Calculated properties

We ran r²SCAN+rVV10 on NbIr2 in C2/m (remark: doubtful: it includes the strain energy of another functional's geometry) and found that its E_f is -0.44 eV/atom. When Al2 B3 N7 Sc2 in Imm2, orthorhombic is calculated with vdW-DF-C09 (remark: doubtful: it includes the strain energy of another functional's geometry), the E_f is -1.30 eV/atom. When Au4 Ca5 Mg1 in P4/mmm, tetragonal is calculated with DFT (PBEsol), the E_f is -0.62 eV/atom. When Hg3 S4 Sn1 in P-43m, cubic is calculated with MACE-MPA-0 (machine-learned potential), the E_f is -0.13 eV/atom. We ran HSE06 hybrid DFT on C1 Ge3 Si2 Ta2 in Cmm2, orthorhombic (remark: doubtful: it includes the strain energy of another functional's geometry) and found that its E_f is 0.34 eV/atom. When C6 Hf1 Mo2 Ti4 Zr1 in Pm, monoclinic is calculated with PET-OMat-S (machine-learned potential), the E_f is -0.61 eV/atom. When Nb4 Si3 in I4/mmm, tetragonal is calculated with rMS-RPBEl (remark: doubtful: it includes the strain energy of another functional's geometry), the E_f is -0.38 eV/atom. When Cd2 Pt2 Se1 Te3 in I4/mmm, tetragonal is calculated with r2SCAN meta-GGA, the E_f is -0.16 eV/atom. We ran RPA@r²SCAN on Cs1 Ir1 S2 in P63/mmc, hexagonal and found that its E_f is -0.87 eV/atom. When Ga1 Ni2 Y4 Zn1 in R-3m, rhombohedral is calculated with r²SCAN+rVV10, the E_f is -0.41 eV/atom. We ran SevenNet-0 (machine-learned potential) on Bi3 Sc4 Se1 in Pm-3m, cubic (Immm ordering, 50% unlike pairs) and found that its E_f is -0.91 eV/atom. We ran SG4 on Ag1 As1 Au2 Te4 in I-42m, tetragonal and found that its E_f is 0.10 eV/atom. We ran RPA@r²SCAN on K1 Rb1 S1 Zn1 in F-43m, cubic (remark: doubtful: it includes the strain energy of another functional's geometry) and found that its E_f is -0.69 eV/atom. When Ir1 Pt1 Rh6 in P4/mmm, tetragonal is calculated with LAK (remark: doubtful: it includes the strain energy of another functional's geometry), the E_f is -0.01 eV/atom. When Ca2 O6 Ta1 Zr1 in R3, rhombohedral is calculated with HSE06 hybrid DFT (remark: doubtful: it includes the strain energy of another functional's geometry), the E_f is -3.11 eV/atom. When GeSn3TeSe3 in Amm2 is calculated with MS-PBEl (remark: doubtful: it includes the strain energy of another functional's geometry), the E_f is -0.26 eV/atom. When MnPtTe in R3m is calculated with SevenNet-0 (machine-learned potential), the E_f is -0.23 eV/atom. We ran HSE06 hybrid DFT on Cd1 Cu2 S2 Se2 Sn1 in Amm2, orthorhombic and found that its E_f is -0.51 eV/atom. When N2 Nb1 Ti1 Zr1 in R3m, rhombohedral is calculated with r2SCAN meta-GGA, the E_f is -1.50 eV/atom. When C1 N1 Si2 V4 in P-3m1, trigonal is calculated with MS1, the E_f is -0.59 eV/atom. We ran PET-OMAD-S (machine-learned potential) on Cu3 Nb4 in I4/mmm, tetragonal and found that its E_f is 0.07 eV/atom. We ran HSE06 hybrid DFT on Ni2RuAl4 in R3m (remark: doubtful: it includes the strain energy of another functional's geometry) and found that its E_f is -0.22 eV/atom. When TiNb6C2N5 in Imm2 is calculated with DFT (PBEsol), the E_f is -1.11 eV/atom. When S3 Se1 V1 W1 in P3m1, trigonal is calculated with DFT (PBEsol) (remark: doubtful: it includes the strain energy of another functional's geometry), the E_f is -0.88 eV/atom. When Ag12 Nb1 Sb2 Zr1 in I4/mmm, tetragonal is calculated with HSE06 hybrid DFT, the E_f is 0.20 eV/atom. When Pb3 S4 Se1 Zn2 in R3m, rhombohedral is calculated with PET-OMat-S (machine-learned potential) (remark: doubtful: it relaxed to a cell whose proportions differ from the given one's by over 8%), the E_f is -0.48 eV/atom. When Ca2SnSiP4 in I-4 is calculated with PET-OMAD-S (machine-learned potential), the E_f is -0.57 eV/atom. We ran optB88-vdW on Ge4 Hf1 V6 Zr1 in Amm2, orthorhombic (remark: doubtful: it includes the strain energy of another functional's geometry) and found that its E_f is -0.36 eV/atom. When Cd1 S3 Zn2 in Cmc21, orthorhombic is calculated with MACE-MPA-0+D3(BJ) (machine-learned potential), the E_f is -0.80 eV/atom. When Fe3Ge in Fm-3m (spins ferromagnetic) is calculated with r2SCAN meta-GGA (remark: doubtful), the E_f is -0.03 eV/atom. We ran r²SCAN+D3(BJ) on C10H8Br2Cl2As2Pt in P-1, triclinic and found that its E_f is -0.05 eV/atom. We ran DFT (PBEsol) on Au1 K3 S2 in R32, rhombohedral and found that its E_f is -0.76 eV/atom.